First-principles data

| crystal | space group | case | method | remark | formation energy [eV] |
|---|---|---|---|---|---|
| CdZn2O3 | P21, #4 | neutral native O interstitial, 24-atom cell, from the pure elements | MACE-MPA-0 (machine-learned potential) | - | 1.4 |
| ordered La4Ge2.5Sn0.5 | I-4, #82 | neutral Sn-on-Ge antisite (site 1 of 2), 28-atom cell, from the pure elements | PBEsol | - | 0.2 |
| ZrTa2Ir9 | P4/mmm, #123 | neutral vacant Ir site (site 2 of 4), 24-atom cell, from the pure elements | OFR2 | doubtful: it includes the strain energy of another functional's geometry | 3.3 |
| ordered Sn0.1875Ge0.1875Si0.625 | Cm, #8 | neutral vacant Sn site (next to 1 Ge and 3 Si), 32-atom cell, from the pure elements | HSE06 | doubtful: it includes the strain energy of another functional's geometry | 3.8 |
| Y4Au3Al | Pmm2 | neutral Y vacancy (next to 4 Al and 3 Au), 32-atom cell, from the pure elements | PET-MAD-S 1.6 (machine-learned potential) | - | 2.6 |
| HfTaFe4 | F-43m, #216 | neutral vacant Ta site, 24-atom cell, from the pure elements | mBEEF | doubtful: it includes the strain energy of another functional's geometry | 2.7 |
| LaRu2GeN | Cmcm, #63 | neutral vacant Ru site, 30-atom cell, from the pure elements | r2SCAN | - | 1.3 |
| ordered GaSe0.75S0.25 | Pmc21, #26 | neutral vacant Ga site (site 3 of 4), 32-atom cell, from the pure elements | HSE06+D3(BJ) | doubtful: it includes the strain energy of another functional's geometry | 3.1 |
| CsSc3Cu2Te6 | C2/m | neutral Cu-on-Sc antisite (6-fold site), 36-atom cell, from the pure elements | r2SCAN+D3(BJ)-ATM | - | 4.6 |
| CdTiO3 | Pmc21, #26 | neutral vacant O site (site 3 of 4), 40-atom cell, from the pure elements | HSE06 | doubtful: it includes the strain energy of another functional's geometry | 4.6 |
| La4CSe3 | P2/c, #13 | neutral vacant La site (next to 2 C and 4 Se), 32-atom cell, from the pure elements | PBEsol | - | 3.3 |
| Cd7HgS4Se4 | P1, #1 | neutral vacant Cd site (site 2 of 7), 32-atom cell, from the pure elements | r2SCAN | - | 4.2 |